Simulation summary

PBEsol gives a substitutional chlorine impurity at the selenium site (ClSe) (next to 1 Mg and 3 Zn) in magnesium cadmium zinc selenide (Mg$_{3}$Cd$_{2}$ZnSe$_{6}$) (P3m1, no. 156) (1 in 24) (remark: doubtful: the moment doesn't fit the electron count, so bands are partly filled on this k-mesh) a total magnetic moment per cell of 0.555 Bohr magnetons and a largest local magnetic moment (spin contribution) of 0.037 Bohr magnetons.

rev-vdW-DF2 predicts that a substitutional gold impurity at the molybdenum site (AuMo) in α-molybdic oxide (12.5% Au) has a calculated gap between the highest occupied and lowest unoccupied levels of 0.000 eV.

r2SCAN gives a neutral Ge vacancy in SrPdRuGe2 (I-4m2) (25-atom cell, from the pure elements) a defect formation energy of 2.74 eV.

HSE06 gives Te substituting for Se in Th2N2Se (P-3m1) (1 in 6) a calculated largest eigenvalue gap in the neighborhood of the Fermi level of 2.342 eV and a calculated gap between the highest occupied and lowest unoccupied levels of 2.342 eV.

HSE06 predicts that a substitutional selenium impurity at the arsenic site (SeAs) (7-fold site) in Ni$_{2}$Pd$_{2}$TiZr$_{2}$As$_{4}$ (P1, no. 1) (1 in 12) has a calculated gap between the highest occupied and lowest unoccupied levels of 0.000 eV.

LDA gives a (010) film of Ti3Ir2NiIn2Al (about 13 Å thick (on the ordered crystal's own axes), with Ga for the outermost In) a D(E) averaged from about 0.2 eV below to about 0.2 eV above E$_{F}$ of 0.721 states/eV per atom.

r2SCAN gives the (001) surface of ScPd4As2 (P42/mnm) (10.0 Å film) a work function φ of 4.64 eV.

r2SCAN+SOC predicts that barium tin telluride (Ba$_{2}$SnTe$_{3}$) (P$\bar{3}$m1, no. 164) (remark: doubtful: it includes the strain energy of another functional's geometry) has an enthalpy of formation of -1.44 eV atom⁻¹.

HSE06 gives ilmenite-type zinc metasilicate a calculated largest eigenvalue gap in the neighborhood of the Fermi level of 5.914 eV and a calculated gap between the highest occupied and lowest unoccupied levels of 5.914 eV.

r2SCAN gives Sc8Te9Se3 (Pm) a hole conductivity effective mass (directional harmonic mean) of 0.450 mₑ.

HLE17 gives a substitutional sulfur impurity at the chlorine site (SCl) in K$_{4}$H$_{3}$Cl (Cmmm, no. 65) (1 in 8) a total magnetic moment per cell of 1 Bohr magnetons.

PBEsol predicts that Sc$_{4}$Sb$_{3}$Te (Cmmm, no. 65) has a D(E) averaged from about 0.4 eV below to about 0.4 eV above E$_{F}$ of 0.355 states/eV per atom.